DFT-PBEsol predicts that the (100) surface of HfO2 (P42/nmc) (8.9 Å film) has an electron affinity of 1.84 eV. When HfO2 (phase not stated) is measured, the electron affinity is 2.5 eV.